First-principles data

V<sub>2</sub>Mn<sub>3</sub>Al (space group P4/mmm)
functional: r2SCAN
remark: doubtful
atomic volume: 13.7 Å3/atom

Ba2PdAu3Zn4 (space group P-4m2)
functional: MS1
electronic DOS in a window of about ±0.4 eV centered on the Fermi energy: 0.448 states/eV per atom

RuPtNi<sub>2</sub>Al<sub>2</sub>, (110) film, about 8 Å thick, with silver in place of the outermost aluminum
functional: optPBE-vdW
electron work function: 5.12 eV

KNaSmNbO<sub>5</sub> (space group P4/nmm)
functional: PBEsol
net magnetization: 0.56 μB per atom

Au2Zn3 (space group P-3m1), (10-10) surface, 11.1 Å film
functional: HSE06
theoretical band-gap energy: 0.00 eV

Li<sub>2</sub>TeCl<sub>6</sub> (space group P-31m), sheet, 3-layer
functional: HSE06+D3
cleaving energy: 0.15 J/m^2

UCuGe (space group P-6m2), (11-20) surface, 6.1 Å thin film
functional: LDA
electron work function: 4.03 eV

Zr<sub>3</sub>Pd<sub>2</sub>Zn<sub>7</sub> (space group C2/m), neutral Zr vacancy (V<sub>Zr</sub>) (20-fold site), 36-atom host supercell, chemical potentials taken from the elemental phases
functional: PET-OMat-S (machine-learned potential)
formation enthalpy: 3.24 eV

Mg4ScZn5 (space group P4/mmm), (110) surface, 9.2 Å film
functional: r2SCAN
surface energy γ: 0.90 J/m^2

BaCaAu<sub>10</sub> (space group Pmmm), neutral Au interstitial (Au<sub>i</sub>), 24-atom supercell
functional: r²SCAN+SOC
electronic DOS in a window of about ±0.4 eV centered on the Fermi energy: 0.332 states/eV per atom

Ba<sub>2</sub>GaSn<sub>6</sub> (space group Fm-3m)
functional: SCAN+rVV10
electronic DOS in a window of about ±0.4 eV centered on the Fermi energy: 0.478 states/eV per atom

Ca2Ru2O7 (space group I41/amd)
functional: vdW-DF2
electronic DOS in a window of about ±0.4 eV centered on the Fermi energy: 0.713 states/eV per atom